Calculated properties

[r2SCAN+rVV10] VAs (space group P63/mmc, hexagonal): ΔHf = -0.67 eV/atom
[DFT-r2SCAN] OsC3O3Cl2 (space group P31, trigonal): ΔHf = -0.86 eV/atom
[HSE06+D3] Bi2O8Se2 (space group C2/c, monoclinic): ΔHf = -0.92 eV/atom
[r2SCAN+rVV10] GaMgAgSe3 (space group Cm, monoclinic): ΔHf = -0.80 eV/atom